Relaxed structures from a DFT study of interstitial H near the interface of amorphous La2O3 on amorphous HfO2

They can include metastable forms and reference structures, such as a clean host or a free molecule. Learned potentials proposed many of the starting structures, and made any amorphous part.

A periodic cell (HHf80La72O268, charge -1), relaxed in HSE06:
421
Lattice="11 11 0 -11 11 0 0 0 24.8596" pbc="T T T"
La -9.034 9.153 0.118
La 1.978 9.24 0.071
O 4.45 6.162 0.305
Hf -1.389 7.124 0.309
La 1.232 15.691 0.278
O 4.424 17.156 0.303
Hf -1.324 18.122 0.346
O -2.726 13.183 0.369
O 8.285 13.181 0.369
La 1.128 4.752 0.489
O 0.505 7.534 0.794
La -3.396 10.508 0.927
La 7.571 10.565 0.884
O -10.273 10.812 0.903
O 0.749 10.916 0.871
O 0.594 18.333 0.888
La -6.571 12.917 1.124
La 4.391 12.954 1.092
O -2.115 19.573 1.4
O 0.298 2.932 1.549
La -3.405 4.343 1.483
O -2.188 8.475 1.489
O 5.928 8.587 1.547
O 0.285 14.088 1.485
La -3.44 15.354 1.478
O -1.434 5.559 1.611
O -5.109 8.571 1.584
O -1.604 16.72 1.788
O 2.873 8.576 2.032
O -8.107 8.566 2.067
O 6 11.628 2.242
O -4.954 11.555 2.288
O 3.747 14.783 2.374
O -6.902 14.7 2.485
La 4.035 5.943 2.799
O 1.504 5.631 2.897
La 4.048 16.978 2.864
La -10.18 11.769 3.008
La 0.772 11.764 2.988
O -4.622 16.734 3.023
O -4.615 5.714 3.052
La 0.764 7.864 3.178
La 4.588 9.756 3.181
O -7.706 11.824 3.194
O 3.255 11.78 3.214
La -6.43 9.756 3.257
La -3.23 18.677 3.319
La 0.826 18.959 3.349
O -1.515 11.173 3.402
O -2.838 3.463 3.544
La -3.302 7.671 3.479
O 9.587 11.249 3.556
O -2.867 14.499 3.555
La -0.418 4.151 3.651
La -0.381 15.281 3.686
O 1.583 16.866 3.792
La 7.554 12.193 4.037
La -3.426 12.274 4.015
O 6.814 9.541 4.374
O 1.066 9.903 4.375
O -1.239 18.85 4.437
O -1.197 7.751 4.454
O -4.426 9.327 4.531
O -9.87 9.985 4.506
O 0.985 13.579 4.51
La 3.492 13.766 4.533
O 1.047 2.575 4.561
La -7.509 13.763 4.594
O -7.149 8.158 5.003
O 4.076 8.324 5.017
O 4.279 15.944 5.037
O 4.171 5.039 5.052
La -4.47 15.574 5.2
La -4.409 4.513 5.308
O -5.211 13.3 5.307
O 5.796 13.284 5.254
La -1.119 10.037 5.613
La 9.856 10.068 5.689
O -3.661 17.655 5.668
O -3.649 6.651 5.844
O -0.862 4.361 5.863
O -0.936 15.378 5.866
La 2.712 10.507 6.073
O -2.581 11.802 6.148
O 8.416 11.871 6.223
La -8.37 10.478 6.265
La 2.562 17.392 6.323
La 6.117 8.562 6.444
La 2.907 6.602 6.615
O 0.783 7.455 6.622
La -5.355 8.188 6.568
La -1.448 17.561 6.606
O 0.605 18.639 6.569
La -1.32 6.509 6.662
O 2.836 12.993 6.716
O -8.141 12.904 6.802
La 0.533 13.628 6.891
La 0.563 2.717 6.967
O 5.078 10.637 7.029
O 0.596 10.885 7.028
O -5.931 10.42 7.134
O -10.459 10.795 7.215
La -4.446 12.213 7.409
O 8.597 8.752 7.452
La 6.599 12.331 7.472
O -1.765 8.787 7.645
O 1.829 4.553 7.726
O 2.985 8.92 7.696
O 1.664 15.555 7.658
O -7.987 8.715 7.844
O 6.45 14.66 7.843
O 4.272 16.906 7.878
O -4.472 14.486 8.021
O 4.47 5.763 8.105
La 3.88 14.541 8.256
La -7.033 14.477 8.369
La 0.683 8.964 8.469
La 0.682 19.797 8.572
O -1.312 5.794 8.947
O 5.835 8.361 8.902
O -1.437 17.104 8.945
O -5.069 8.155 9.116
La 4.347 10.125 9.245
O 0.321 2.365 9.333
O 0.52 13.368 9.302
La -6.677 9.959 9.387
O -3.504 11.283 9.495
O 4.494 12.491 9.526
La -3.309 4.798 9.56
La -2.912 9.041 9.637
O 7.328 11.192 9.565
O -6.471 12.305 9.551
La -3.276 15.793 9.57
La 7.961 8.73 9.733
La 0.82 5.129 9.887
La 0.544 15.917 9.924
O 1.912 7.176 9.955
O -8.944 10.293 10.036
O 2.124 10.392 10.007
La 3.957 17.624 9.991
O 1.694 18.086 10.045
La 4.517 6.742 10.125
La 9.599 11.868 10.147
La -1.264 12.05 10.225
O -0.729 9.683 10.319
O -0.842 20.538 10.296
O 2.845 3.787 10.427
O 2.867 15.113 10.354
O -2.465 3.011 10.523
O -1.754 14.464 10.589
La -8.982 12.459 10.677
La 2.143 12.475 10.734
O -5.119 15.023 11.127
O 5.84 15.166 11.128
O -4.069 17.557 11.056
La -4.908 12.727 11.316
La 6.246 12.83 11.284
O -7.094 8.585 11.572
O 4.02 8.621 11.624
La 1.446 8.807 11.691
O -3.024 5.792 11.832
La 1.302 19.836 11.788
O -2.66 12.181 12.133
O 0.066 1.341 12.194
O 8.388 12.05 12.205
O 0.102 12.346 12.209
O -0.156 7.142 12.315
O -3.308 9.514 12.292
O 0.961 4.678 12.382
O 4.372 5.876 12.386
O 7.612 9.435 12.38
O -7.205 12.582 12.352
O 3.856 12.684 12.374
O 0.934 15.65 12.407
O 4.419 16.918 12.353
O -0.25 18.097 12.362
H -2.643 16.27 12.518
La 3.173 14.956 12.735
Hf -4.629 16.145 12.748
La -1.453 3.183 12.801
La 3.15 3.873 12.79
Hf -4.626 5.14 12.833
La -1.43 14.248 12.927
La -2.291 7.644 13.07
La -2.38 18.569 13.077
O 2.047 10.706 13.211
Hf -6.764 7.706 13.332
O -9.015 10.659 13.272
O -3.858 14.267 13.336
O 7.186 14.275 13.332
Hf 4.254 7.69 13.378
O -4.75 7.194 13.649
O 2.247 7.489 13.575
Hf -2.964 10.951 13.614
O -4.992 11.725 13.591
O 6.016 11.75 13.599
O 2.224 18.455 13.551
O 6.249 7.123 13.72
Hf 7.989 10.865 13.66
Hf 0.753 6.165 13.775
Hf 0.73 17.144 13.797
Hf -7.175 11.36 13.997
Hf 3.874 11.369 13.972
Hf 0.368 0.584 14.115
O -1.145 9.865 14.121
O 9.848 9.874 14.134
Hf 0.405 11.549 14.099
O -6.606 9.438 14.439
O -5.774 15.394 14.447
O 4.431 9.441 14.453
O -1.431 12.474 14.54
O 5.222 15.352 14.473
O -1.396 1.58 14.57
O 1.38 2.252 14.581
O 1.327 13.236 14.631
O -0.422 4.548 14.672
O -0.397 15.561 14.74
O -3.111 5.83 14.847
O 2.383 5.016 14.863
Hf -4.722 13.436 14.944
O 2.393 16 14.863
O -0.693 7.227 14.995
Hf 6.286 13.426 14.958
O -3.08 16.86 14.972
O -0.677 18.238 15.027
O -6.802 12.984 15.058
O 4.204 12.955 15.088
O -3.348 8.953 15.438
O -6.532 7.044 15.465
O 4.455 7.057 15.505
O 7.663 8.937 15.471
Hf -4.438 7.12 15.733
O -3.52 11.741 15.655
O 7.497 11.74 15.674
Hf 6.548 7.101 15.784
Hf 1.115 3.686 15.912
O -8.265 10.879 15.938
O 2.737 10.858 15.922
Hf 1.138 14.677 15.951
O -2.951 3.293 16.06
Hf 4.124 4.873 16.105
Hf -1.59 5.449 16.125
Hf -1.277 8.926 16.054
O -2.949 14.258 16.058
Hf 4.126 15.883 16.11
Hf -1.261 19.928 16.073
O -0.007 0.011 16.183
O -0.008 10.994 16.174
Hf -1.547 16.485 16.188
Hf -7.046 9.107 16.431
Hf 3.96 9.108 16.437
O -5.874 11.018 16.516
O 5.141 11.009 16.537
Hf -1.725 12.435 16.646
Hf 9.285 12.447 16.664
O 2.89 3.416 16.84
O 0.411 5.645 16.867
O -5.562 14.036 16.86
O 5.456 14.012 16.869
O 2.917 14.421 16.864
O 0.454 16.655 16.895
O -2.279 7.196 17.045
Hf -4.163 10.247 17.038
Hf 6.849 10.239 17.066
O -2.2 18.226 17.124
O -0.295 2.893 17.155
O -5.067 5.567 17.196
O -5.238 8.442 17.215
O 2.238 8.367 17.198
O 5.766 8.44 17.249
Hf -7.229 12.53 17.171
Hf 3.774 12.513 17.172
O -0.312 13.892 17.16
O -5.074 16.564 17.221
O 2.235 19.372 17.194
O -2.165 10.435 17.423
O 8.844 10.437 17.442
Hf 1.447 10.336 17.548
O 3.35 6.009 17.635
Hf -9.545 10.353 17.568
O 3.358 17.034 17.637
O -0.153 8.94 17.732
Hf -3.883 14.647 17.847
O -0.133 19.961 17.757
Hf 7.115 14.658 17.854
O -2.24 4.887 18.021
O 1.849 12.369 18.043
O -2.256 15.893 18.044
O -9.135 12.372 18.066
O -3.091 12.805 18.205
O 7.915 12.822 18.212
Hf 1.438 6.574 18.294
O -7.51 10.294 18.286
O 3.485 10.31 18.281
Hf 1.452 17.6 18.312
O 1.43 4.511 19.015
Hf -6.151 6.241 18.965
Hf 4.829 6.238 18.975
O -4.749 10.305 18.988
O 6.263 10.304 19.011
O 1.43 15.501 19.021
O -0.873 1.054 19.128
O -0.88 12.042 19.144
O -6.378 12.686 19.143
O 4.624 12.682 19.149
Hf 0.583 2.635 19.169
Hf -2.104 6.516 19.177
O -2.523 8.498 19.23
Hf 0.575 13.621 19.162
Hf -2.105 17.53 19.199
O 8.481 8.513 19.27
Hf -1.146 10.001 19.326
Hf 9.864 10.016 19.339
O -4.145 6.513 19.62
O -0.139 6.944 19.636
O -10.061 10.312 19.59
O 0.927 10.292 19.563
O -4.149 17.513 19.651
O -0.134 17.946 19.659
O 4.459 15.555 19.842
O 4.444 4.55 19.858
Hf 4.477 10.787 19.948
O -3.979 14.408 19.854
O 7.036 14.425 19.862
Hf -6.522 10.793 19.951
O 2.722 6.636 20.079
O -6.211 7.921 20.096
O 4.783 7.929 20.089
O 2.721 17.632 20.096
Hf -4.316 8.62 20.15
Hf 6.683 8.612 20.175
O -1.045 3.298 20.326
Hf -2.56 12.851 20.347
O -1.06 14.295 20.313
Hf 8.456 12.866 20.356
Hf 2.435 4.676 20.838
O -2.521 10.748 20.786
O 8.513 10.768 20.81
O 1.723 13.602 20.843
Hf -5.742 13.84 20.803
Hf 5.273 13.84 20.788
Hf 2.436 15.667 20.828
O 1.717 2.621 20.857
O -7.83 9.642 21.172
O 3.155 9.648 21.153
O -1.933 5.87 21.283
O -0.66 9.116 21.25
O -1.924 16.861 21.302
O -0.639 20.11 21.256
O 5.735 9.945 21.414
O -5.254 9.956 21.412
O 0.647 5.21 21.509
Hf -9.757 9.944 21.493
Hf 1.226 9.938 21.471
O 0.653 16.202 21.524
O -4.284 12.684 21.643
O 6.72 12.687 21.64
O -6.87 12.056 21.659
O 4.131 12.052 21.66
Hf 3.614 7.648 21.843
O -3.449 7.947 21.804
O 7.582 7.949 21.825
Hf -0.184 7.018 21.94
Hf -7.383 7.637 21.853
Hf -0.172 18.017 21.942
O 3.739 14.495 22.025
O -7.279 14.49 22.058
Hf -0.863 4.034 22.299
Hf -0.893 15.033 22.269
O -4.897 15.238 22.307
O 6.128 15.237 22.314
O -1.904 2.202 22.421
O 1.539 8.124 22.428
O -1.904 13.186 22.416
O 1.551 19.113 22.436
Hf -3.636 5.946 22.498
Hf -2.447 9.575 22.54
Hf 8.603 9.567 22.541
Hf -3.65 16.935 22.495
O 3.011 5.847 22.571
O 2.996 16.832 22.598
O -5.62 6.676 22.7
O 5.387 6.698 22.691
O -9.9 11.435 22.707
O 1.106 11.425 22.697
Hf 2.486 13.005 22.812
Hf -8.537 13.038 22.86
Hf -6.009 10.715 23.127
Hf 5.008 10.716 23.125
O -1.338 8.063 23.344
O 0.641 3.11 23.397
O -2.596 4.403 23.42
O 0.65 14.118 23.362
O -2.611 15.386 23.406
O -1.251 19.097 23.384
Hf -3.744 13.564 23.495
Hf 7.277 13.575 23.491
Hf 4.486 4.756 23.641
O 4.114 8.826 23.647
Hf 4.521 15.768 23.617
O -0.377 5.758 23.665
O -6.891 8.819 23.662
O -0.397 16.736 23.677
O -4.301 9.429 23.845
O 6.698 9.452 23.832
O -1.905 10.712 23.992
O 9.07 10.751 23.973
O -7.627 11.599 24.133
O 3.382 11.578 24.136
O -4.931 11.969 24.208
O 6.063 11.998 24.198
O 3.061 3.43 24.443
O 3.084 14.381 24.368
O -3.567 17.63 24.434
O -3.585 6.623 24.45
La -0.507 1.422 24.602
Hf 5.697 7.746 24.627
La -0.541 12.458 24.581
Hf -5.321 7.742 24.662
O -5.137 14.616 24.759
O 5.864 14.631 24.785
